Calculated properties

Al4C2Si(11-20) surface [R-3m], thickness t = 7.1 Å by r2SCAN -> EA 3.76 eV